Simulation summary

Co4Zn3 [#139] / r2SCAN meta-GGA / unscreened Drude plasma frequency ħω_p 6.70 eV / lowest bare plasma energy over all polarisations 5.86 eV / lowest-energy plasmon 13.30 eV / −ε1/ε2 at 633 nm 0.51 / fraction of incident sunlight absorbed by an opaque specimen 31 % / light transmittance τv of a 10 nm layer 24 %